DFT results

Compound	Space group	Case	Theory	Remark	Electron affinity [eV]	experimental value
Bi2Te3	-	two-dimensional crystal	r2SCAN+D4	-	4.33	-
hexagonal SnGe(11-20) surface	P6_3mc	6.5 Å slab, dangling bonds saturated with H	DFT (PBEsol)	-	3.25	-
scotlandite (PbSO3)	-	(010) face, 5.4 Å slab	DFT (PBE)	-	2.94	-
trigonal Ga2AlSb3(11-20) surface	P3m1	4.3 Å slab	r2SCAN meta-GGA	-	3.72	-
BeZnO2	I-42d	(110) surface, 4.6 Å film	DFT (PBEsol)	-	3.62	-
wurtzite MgTe(10-10) surface	P6_3mc	8.0 Å slab	DFT-LDA	-	3.70	-
rhombohedral CdZnO2(11-20) surface	R3m	10.0 Å slab	PBE+D3	-	4.85	-
YSc2In2N5	Imm2	(010) surface, 9.2 Å film	r2SCAN meta-GGA	-	2.63	-
InGaAsSb	P3m1	(11-20) surface, 6.5 Å film	vdW-DF-cx	-	4.25	-
β-Si3N4(0001) surface	-	7.3 Å slab	HSE06@PBE	-	3.40	Si3N4 (amorphous): electron affinity = 2.1 eV
NaYF4	-	film with its surfaces parallel to the (11-20) planes, parent-cubic {110} orientation, thickness of about 8 Å, with replacement of the outermost yttrium by scandium	DFT (PBE)	-	1.59	-
monoclinic GaAlAs2(010) surface	Cm	10.0 Å slab	DFT-LDA	-	4.02	-
rhombohedral GeSb2Te4	R3m	two-dimensional crystal, layer number N = 1	r2SCAN+rVV10	doubtful	4.72	-
trigonal AlBN2(11-20) surface	P3m1	5.7 Å slab	PBE0@PBE	-	2.06	-
orthorhombic tridymite (SiO2)	C2221	(110) surface, 8.7 Å film	DFT (PBEsol)	-	3.15	SiO2 (phase not stated): electron affinity = 0.9 eV
PbFCl-type SrFBr(100) surface	-	4.2 Å slab	HSE06@PBE	-	1.98	-